Calculated properties

At the GGA-PBEsol level, the (110) surface of BaScZn2 (P4/mmm) (10.0 Å film) shows a surface formation energy of 0.71 J/m².